With DFT (PBE), we obtain for a (112̄0)-oriented surface of Hf₂NP (R3̄m) (film 6.8 angstroms in thickness) a surface energy of 1.7 J/m².
With DFT (PBEsol), we obtain for the (010) surface of ScCu3In2O6 (C2/m) (4.9 Å film) a surface energy of 1.0 J/m².
Calculations on the (11-20) surface of Na2TaNbO6 (R-3) (5.5 Å film) with DFT (PBEsol) yield a surface energy of 0.9 J/m².
Calculations on a (110)-oriented surface of ordered CuIn₀.₅Al₁.₅ (Fmm2) (film 6.5 angstroms in thickness) with DFT (PBE) (remark: doubtful: it includes the strain energy of another functional's geometry) yield a surface energy of 1.0 J/m².
Calculations on a (112̄0)-oriented surface of ordered Ga₀.₅Al₀.₅Sb (P3m1) (film 4.3 angstroms in thickness) with DFT (PBEsol) yield a surface energy of 0.5 J/m².
With rigid-ion Morse (force field), we obtain for a (101̄0)-oriented surface of MgCaO₂ (R3̄m) (film 4.6 angstroms in thickness) a surface energy of 1.5 J/m².
With PET-OMat-S+D3(BJ) (machine-learned potential), we obtain for a (112̄0)-oriented surface of ordered InP₀.₅As₀.₅ (R3m) (film 4.3 angstroms in thickness) a surface energy of 0.6 J/m².
In the lab, MgO (Fm-3m) shows a mean surface energy of 1 J/m² (298 K, in vacuum). With PET-OMAD-S+D3(BJ) (machine-learned potential), we obtain for a (110)-oriented surface of rocksalt MgO (film 4.5 angstroms in thickness) a surface energy of 3.0 J/m².
Calculations on the (010) surface of LiBO2 (P21/c) (4.4 Å film) with AM05 (remark: doubtful: it includes the strain energy of another functional's geometry) yield a surface energy of 1.4 J/m².
Calculations on a (100)-oriented surface of löllingite (FeAs₂) (film 13.1 angstroms in thickness) with r2SCAN+rVV10 (remark: doubtful: it includes the strain energy of another functional's geometry) yield a surface energy of 2.5 J/m².
Experimentally, SiO2 (phase not stated) has a mean surface energy of 0.307 J/m² (silica). Calculations on a (001)-oriented surface of rutile-type SiO₂ (film 5.4 angstroms in thickness) with r2SCAN+D4 (remark: doubtful: it includes the strain energy of another functional's geometry) yield a surface energy of 1.5 J/m².
Calculations on a (010)-oriented surface of ordered Sr₀.₆Ca₀.₄O (C2/m) (film 7.0 angstroms in thickness) with DFT (PBE) (remark: doubtful: it includes the strain energy of another functional's geometry) yield a surface energy of 1.3 J/m².
With vdW-DF-cx, we obtain for a (101̄0)-oriented surface of 2H-AlP (film 16.8 angstroms in thickness) (remark: doubtful: it includes the strain energy of another functional's geometry) a surface energy of 1.0 J/m².
With optB88-vdW, we obtain for a (001)-oriented surface of IrTe₂ (C2/m) (film 9.0 angstroms in thickness) a surface energy of 1.0 J/m².
Calculations on a (010)-oriented surface of ordered Zr₀.₂₅Ti₀.₇₅N (C2/m) (film 4.6 angstroms in thickness) with DFT-LDA (remark: doubtful: it includes the strain energy of another functional's geometry) yield a surface energy of 3.3 J/m².
With PET-OMat-S (machine-learned potential), we obtain for a (010)-oriented surface of M'-YTaO₄ (P2/c) (film 16.3 angstroms in thickness) a surface energy of 0.6 J/m².
Calculations on a (100)-oriented surface of CSi₂ (Imma) (film 7.7 angstroms in thickness) with non-SCC DFTB (tight binding) yield a surface energy of 0.8 J/m².
With PET-OMat-S (machine-learned potential), we obtain for a (001)-oriented surface of CoCu (Pmmn) (film 15.0 angstroms in thickness) a surface energy of 1.8 J/m².
With optB88-vdW, we obtain for a (010)-oriented surface of GeSi₂N₄ (P2₁/m) (film 5.9 angstroms in thickness) (remark: doubtful: it includes the strain energy of another functional's geometry) a surface energy of 2.6 J/m².
Calculations on a (010)-oriented surface of Sr₃P₄ (Fdd2) (film 4.3 angstroms in thickness) with DFT (PBEsol) yield a surface energy of 0.6 J/m².
Calculations on a (010)-oriented surface of ordered Hf₀.₅Ti₀.₅Si (Pmc2₁) (film 10.2 angstroms in thickness) with DFT-LDA (remark: doubtful: it includes the strain energy of another functional's geometry) yield a surface energy of 2.8 J/m².
Calculations on the (11-20) surface of AuCuSn2 (P-6m2) (8.5 Å film) with DFT (PBEsol) yield a surface energy of 0.9 J/m².
With WC, we obtain for a (112̄0)-oriented surface of Ti₂CN (R3̄m) (film 4.5 angstroms in thickness) (remark: doubtful: it includes the strain energy of another functional's geometry) a surface energy of 3.7 J/m².
With PET-OMAD-S (machine-learned potential), we obtain for a (110)-oriented surface of Cd₃Se₂Te (Cmc2₁) (film 8.7 angstroms in thickness) a surface energy of 0.3 J/m².